First-principles data

orthorhombic MnNaBrCl2 [Cmcm, #63] was studied in r²SCAN+U, where its electron density of states mass equals 3.8 m_e, its effective density of conduction states at 300 K equals 1.9e+20 per cm³, its distance to the next conduction band of its spin equals 0.20 eV, its hole mass equals 1.5 m_e, its hole density of states mass equals 4.7 m_e and its effective density of valence states at 300 K equals 2.6e+20 per cm³.
Within r²SCAN+rVV10, K2Ag2CaCl6 [C2/m] is found to have an electron density of states mass of 0.51 m_e, an effective density of conduction states at 300 K of 9.1e+18 per cm³, a distance to the next conduction band of 1.65 eV, a hole mass of 2.5 m_e, a hole density of states mass of 3.4 m_e and an effective density of valence states at 300 K of 1.6e+20 per cm³.
Within r²SCAN+rVV10, tetragonal SnSr4Te5 [I4, #79] is found to have an electron density of states mass of 3.0 m_e, an effective density of conduction states at 300 K of 1.3e+20 per cm³, a distance to the next conduction band of 0.53 eV, a hole mass of 0.54 m_e, a hole density of states mass of 2.4 m_e and an effective density of valence states at 300 K of 9.5e+19 per cm³.
monoclinic Gd2PbF8 [C2/m, #12] was studied in r2SCAN meta-GGA, where its electron density of states mass equals 9.7 m_e, its effective density of conduction states at 300 K equals 7.6e+20 per cm³, its distance to the next conduction band of its spin equals 0.01 eV, its hole mass equals 8.0 m_e, its hole density of states mass equals 18 m_e and its effective density of valence states at 300 K equals 1.9e+21 per cm³.